Calculated properties

Compound; Space group; System; Functional; Remark; Result
amorphous InGaZnO4 with a low mass density of 4.75 g cm⁻³; -; "H atom (neighbours Ga at 1.56 Å (which has 3 O); nearest O at 2.70 and 2.84 Å) at an O vacancy holding one H (charge 0; as H on metal; the missing O was bonded to 2 In and 1 Ga; nearest metals Ga at 1.7 Å, In at 2.7 Å, Zn at 3.3 Å, Ga at 3.3 Å and In at 3.4 Å)"; r2SCAN meta-GGA; a learned potential made the glass; s-orbital spin population in the atom's PAW sphere 0.001 electrons
wurtzite-structure (B4) CoO(0001) with 5.7 bridging OH per nm², standing in for the native oxide of cobalt; -; "reaction O-H* + HfCl4 → O-HfCl3* + HCl at a full inhibitor layer of butanethiol (bound by BuSH + OH* → C4H9S* + H2O; 5.7 per nm²), less one molecule per cell,, 1.40 nm² slab cell, gas phase at 10 Pa"; transition-state theory on optB88-vdW//r²SCAN+rVV10; "not checked against measurements; from a constrained structure, not a true saddle; the top may be a constrained point on the way into the layer; this method nearly closes the oxide's gap; with estimated vibrations"; "Arrhenius activation energy E_a with the adsorbed state as initial state, T = 250 °C 1.04 eV; log10 of the rate constant from the adsorbed state in s⁻¹ at 250 °C 2.4; log10 of the reaction probability at 250 °C -6.8"
Sc at the fcc Cu Σ5 (210)[001] symmetric tilt GB; -; Γ = 1/0.86 atoms/nm²; r2SCAN meta-GGA; this method missed its lab check; segregation energy at the most stable site, relative to a substitutional site in bulk Cu (negative = favorable segregation) -0.89 eV
amorphous oxide with a metal composition of In:Ga:Zn = 3:1:2; -; "O atom (bonded to 2 In and 2 Zn; 3.28 Å from the defect) at an O vacancy (charge +2; the missing O was bonded to 1 In, 1 Ga and 2 Zn; nearest metals Zn at 2.3 Å, In at 2.7 Å, Zn at 2.7 Å, Ga at 2.9 Å and Ga at 3.3 Å)"; LAK on r²SCAN geometries; "such values missed their lab check; a learned potential made the glass"; ¹⁷O quadrupole coupling C_Q (eQV_zz/h) -2.13 MHz
gaseous SnBr2I; -; name: dibromoiodotin; CCSD(T)//ωB97X-D3(BJ); not checked against measurements; "VIE 8.67 eV; adiabatic ionization energy 8.00 eV; adiabatic electron affinity EA_ad 4.01 eV"
Si–C bond cleavage in Si(OH)3-CH2SiH3 (SiC or SiCO cluster model) via acid hydrolysis with H3O⁺ in water; -; no further explicit waters, etchant at 1 mol/L, direct path with no adduct; ωB97M-V/SMD//B3LYP-D4; "this method missed its lab check; the change with temperature is unreliable; with so few waters the separated reactants lie too high, so the etchant seems too reactive"; "activation free energy at 80 °C (largest rise from the reactants or any earlier minimum) 126.7 kJ/mol; per-bond log10 TST rate (rate in s⁻¹) for 1 M etchant at T = 80 °C -5.9; activation free energy at 160 °C (largest rise from the reactants or any earlier minimum) 136.6 kJ/mol; per-bond log10 TST rate (rate in s⁻¹) for 1 M etchant at T = 160 °C -3.5"
zinc blende AlAs; F-43m, cubic; interstitial Cu (Cu(i)); r2SCAN meta-GGA; -; "Bader charge of the Cu atom in charge state +1 0.21 e; Bader charge of the Cu atom in charge state 0 -0.33 e; Bader charge of the Cu atom in charge state -1 -0.85 e"
gas-phase reaction BiH2(OiPr) → BiH3 + Me2CO; -; -; PBE0-D3(BJ); not checked against measurements; "reaction enthalpy ΔH_r at T = 298 K 42.1 kJ/mol; reaction entropy at 298 K and 1 bar 157 J/(mol K)"